DFT results

## hafnium zirconium oxide HfZrO₄ [Pc, No. 7], Y-F pair (Y_Zr–F_O), polar orthorhombic phase, Hf and Zr in alternate (001) planes, charge -1, spin 1/2, on the O site with 1 Hf and 2 Zr at a mean 2.11 Å, about C1 symmetry, nucleus: F with 1 Zr at 2.19 Å, 1 Hf at 2.21 Å and 1 Y at 2.34 Å, part of the defect, 2.19 Å from the atom with the most spin
hybrid DFT (HSE06) results
remark: this charge is never the stable one
spin density integrated over the atom's Voronoi cell: 0.019 electrons
atomic p spin population ρp (PAW sphere): 0.001 electrons

## bare α-quartz SiO₂(0001) closed by siloxane bridges, etch step (*O)2SiF2 + HF(g) + HF(g) → (*O)SiF3 + *OH + HF(g) (HF breaking the Si-O back bond, with a second HF as the proton's relay; once the site has reacted with 2 HF), 1.44 nm² cell
HSE06-D3(BJ)//r2SCAN+rVV10 with a ωB97M-V cluster correction results
remark: not checked against measurements
combined adsorption energy E_ads of both molecules in the pre-reaction complex (negative if favourable): -0.71 eV
reaction energy from separated reactants to separated products: -0.27 eV
reaction energy ΔEr (free reactants to adsorbed products, desorption excluded): -0.60 eV

## β-Si3N4 [P63/m], Tc on Si's site, net spin 2 μB at charge -3 and 3 μB at charge -4, in a metastable form at charge -3
hybrid DFT (HSE06) results
remark: one charge is never the lowest (negative U); a lower electronic state was found; an unsure charge correction; such values missed their lab check
E_rel (q = -3, from the q = -4 geometry): 1.36 eV
E_rel (q = -4, from the q = -3 geometry): 1.22 eV

## cubic perovskite SrTiO₃, Cd on the Ti site
DD-RSH-CAM results
shortest Cd–O bond length, q = +1: 2.10 angstrom
cadmium displacement from the lattice site in the +1 charge state: 0.10 angstrom
shortest Cd–O bond length, q = 0: 2.13 angstrom
cadmium displacement from the lattice site in the 0 charge state: 0.09 angstrom
shortest Cd–O bond length, q = -2: 2.15 angstrom
cadmium displacement from the lattice site in the -2 charge state: 0.00 angstrom

## amorphous indium gallium zinc oxide with an atomic ratio of In:Ga:Zn = 1:3:6, O atom (neighbours Zn at 1.90 Å (which has 3 O), Zn at 1.97 Å (4 O), Zn at 2.02 Å (4 O), Zn at 2.05 Å (4 O); 2.74 Å from the defect) at an O vacancy (charge +2; the missing O was bonded to 1 Ga and 3 Zn; nearest metals Zn at 2.3 Å, Zn at 2.5 Å, Zn at 2.6 Å, Ga at 2.8 Å and Zn at 3.2 Å)
DFT (r2SCAN) results
remark: not checked against measurements; a learned potential made the glass; includes a lasting rearrangement of the glass; without the cell's charged background, about 0.2 eV higher per unit of positive charge; with the core hole its sign may differ
initial-state O 1s core-level binding energy shift relative to the O average in the defect-free film: 0.68 eV
initial-state chemical shift of the O 1s XPS binding energy from the same atom's defect-free value: 0.52 eV

## hydroxylated α-Al2O3(0001), with 15.3 bridging OH per nm², O atom (bonded to C and Nb; accepting 2 H bonds from O; one of 5 alike) of intact adsorbed Nb(OEt)5, coverage 0.73 per nm²
r2SCAN ΔSCF on r2SCAN+rVV10 geometries results
remark: not checked against measurements
core-level O 1s binding-energy shift (relative to O bonded to C and Nb in gaseous Nb(OEt)5): -0.84 eV
initial-state part of the O 1s shift (relative to O bonded to C and Nb in gaseous Nb(OEt)5): -0.16 eV
final-state (screening) part of the O 1s shift (relative to O bonded to C and Nb in gaseous Nb(OEt)5): -0.68 eV

## amorphous Ga-Zn oxide (Ga:Zn = 1:1), O atom (bonded to 2 Ga and 1 Zn; 3.18 Å from the defect) at an O vacancy (charge 0; the missing O was bonded to 2 Ga and 1 Zn; nearest metals Ga at 1.7 Å, Zn at 1.9 Å, Ga at 2.9 Å, Ga at 3.0 Å and Ga at 3.6 Å)
LAK on r2SCAN geometries results
remark: such values missed their lab check; a learned potential made the glass; includes a lasting rearrangement of the glass
¹⁷O quadrupole coupling constant (C_Q): 4.18 MHz

## CH₂-bridged OSG (SiCOH) with CH₂ at 25% of the bridging sites (modeled as Si₃₂C₁₆O₄₈H₃₂), reaction Si-O + CH3OH → Si-OCH3 + H-O of one molecule with one Si-O bond, at one 1.63 Å bond picked for a low transition state, with the attacked Si bonded to 4 O, and the leaving O to 2 Si at an angle of 134° to the bond
transition-state theory on r2SCAN+rVV10 results
remark: not checked against measurements; the glass is a bond-switching model; no tunnelling or back reaction
log₁₀ A (pre-exponential factor A in s⁻¹, with zero-point correction, 900 °C): 11.9

## amorphous indium gallium zinc oxide with an atomic ratio of In:Ga:Zn = 1:1:2, O atom (bonded to 1 Ga and 3 Zn; 3.69 Å from the defect) at an O vacancy holding two H (charge 0; as two H on metals; the missing O was bonded to 1 Ga and 2 Zn; nearest metals Ga at 1.9 Å, Zn at 1.9 Å, Zn at 2.1 Å, Zn at 3.1 Å and Ga at 3.3 Å)
HSE06 on r2SCAN geometries results
remark: such values missed their lab check; a learned potential made the glass
¹⁷O quadrupole coupling constant (C_Q): 1.92 MHz

## hexagonal GeO₂, Y on the Ge site, net spin 2 μB at charge +1 and 1 μB at charge 0
hybrid DFT (HSE06) results
remark: it has rearranged away from the named sites; the same atoms are lower as another defect; the spin is unsure; one vibration describes it poorly; such values missed their lab check
SHR in charge state +1, from the geometry of charge state 0: 49
effective vibrational energy ħΩ of the charge +1 state along the +1/0 configuration coordinate: 16 meV
SHR in charge state 0, from the geometry of charge state +1: 89
effective vibrational energy ħΩ of the charge 0 state along the +1/0 configuration coordinate: 18 meV
FWHM at 0 K of the luminescence from electron capture by a centre of charge +1: 0.43 eV

## amorphous In-Ga oxide (In:Ga = 2:1), In atom (bonded to 4 O and 1 H; to 5 O without the defect; 1.94 Å from the defect) at interstitial H (charge -1; as H on metal; nearest metals In at 1.9 Å, In at 1.9 Å, Ga at 2.3 Å, In at 3.2 Å and Ga at 3.3 Å)
LAK on r2SCAN geometries results
remark: such values missed their lab check, which had only other elements; a learned potential made the glass; usually not the lowest form at this charge
C_Q (e²qQ/h) of ¹¹⁵In: 283 MHz

## single B atom inserted into amorphous Ti₆₀Ni₄₀, in one cell, at the most stable site, with nearby atoms Ni 2.17, Ti 2.33, Ti 2.34, Ti 2.38, Ti 2.43, Ti 2.43, Ti 2.43, Ti 2.47, Ti 2.97 Å away, without zero-point energy
DFT (r2SCAN) results
remark: not checked against measurements; a site's energy may be too low, if the glass itself settled; a most stable site has a host atom moved to another place, and a lower one may have been missed; a learned potential made the glass
solution energy per atom at the lowest-energy site, referenced to α-rhombohedral B: -1.24 eV